Simulation summary

Calculations on the Ge_La–F_O center in hexagonal lanthanum oxide (P-3m1, No. 164) (charge +1, spin 1/2, on the O site with 6 La at a mean 2.73 Å, about Cs symmetry, nucleus: Ge with 4 O at 1.88 to 1.93 Å, part of the defect and with the most spin) with PBEsol on HSE06 geometries (remark: this charge is never the stable one) yield a quadrupole coupling eQVzz/h of ⁷³Ge of 17.2 MHz and a net spin on the atom (in its Voronoi cell) of 0.384 electrons.